Calculated properties

We ran r²SCAN on W substituting for Ti (next to 8 Ti and 4 Zn) in Ti4AuZn [P4/mmm] (1 in 16) and found that its unit-cell parameter a is 3.056 Å, its lattice constant c is 10.52 Å, its average distance from the dopant site to its 12 nearest neighbors is 2.861 Å and its lattice volume change on a per-atom basis is -0.681 %.
We ran HSE06 on α-PbO2-type magnesium fluoride and found that its unit-cell parameter a is 4.600 Å, its b-axis lattice constant is 5.566 Å, its lattice constant c is 5.056 Å, its mass per unit volume is 3.196 g/cm^3, its mean nearest-neighbor separation is 1.970 Å and its minimum interatomic distance is 1.970 Å. As measured, MgF2 (sellaite, P42/mnm) has a density of 3.18 g/cm³.